Calculations on trigonal Ni2AgGa2 in #164 with DFT-r2SCAN yield a density of 8.348 g/cm³, a mean distance to the nearest neighbour of 2.405 Å, a lattice constant a of 4.177 Å, a lattice constant c of 4.800 Å and a mean distance from the Ni site to its 8 nearest neighbours of 2.506 Å.
With PET-MAD-S 1.6 (machine-learned potential), we obtain for tetragonal BSi2P in #122 (4 GPa) (remark: without LO-TO splitting) a highest zone-center phonon frequency of 777 cm⁻¹.
With DFT-HSE06, we obtain for cubic La2Au in #225 (remark: without LO-TO splitting) a highest zone-center phonon frequency of 84 cm⁻¹.
Calculations on tetragonal Ti3Ir2Pt in #123 (+1.2% (001) biaxial strain) with HISS+SOC (remark: doubtful) yield an energy relative to the unstrained cell of 6.094 meV/atom.
With DFT-HSE06, we obtain for chalcopyrite CdSiP2 a theoretical band gap of 2.01 eV. Experiment gives it a band gap of 2.2 eV (chalcopyrite, 298 K).
With DFT (LDA), we obtain for orthorhombic CoTeI in #59 a volume of 25.1 Å³ per atom.
Calculations on monoclinic Ca2MnNi2 in #12 with DFT-HSE06 yield a theoretical band gap of 0.00 eV.
Calculations on trigonal ordered Cd0.75Zn0.25S0.75Se0.25 in #156 with DFT-r2SCAN yield a volume of 24.7 Å³ per atom.
Calculations on Mg3AlGaSe6 in R3m with MACE-MPA-0 (machine-learned potential) yield a shear modulus (Hill average) of 14.12 GPa, a Young's modulus (Hill average) of 37.78 GPa, an elastic constant C11 of 59.46 GPa, an elastic constant C12 of 31.13 GPa, an elastic constant C13 of 23.16 GPa and an elastic constant C33 of 75.71 GPa.
With DFT-r2SCAN, we obtain for hexagonal Ti3AgN2 in #194 a resistivity from phonons at 300 K (in the basal plane) of 55.72 μΩ cm, a resistivity from phonons at 300 K (along c) of 37.47 μΩ cm, an electron-phonon coupling constant λ of 0.658 and an electrons' mean free path at 300 K of 3.089 nm.
With r2SCAN+SOC, we obtain for orthorhombic CaLaIrIn in #38 a formation energy of -0.58 eV per atom.
Calculations on Ga5AsSb4 in I-4m2 (on the lattice of In5AsSb4) with DFT-r2SCAN yield a density of states within about 0.2 eV of the Fermi level of 0.039 states/eV per atom.